Calculated properties

compound & symmetry & functional & total (electronic + ionic) dielectric constant \\
\hline
BaGeF4 & Amm2 & DFT-PBEsol & 10.4 \\
RbPtO$_6$Br & P312 & DFT-r2SCAN & 8.0 \\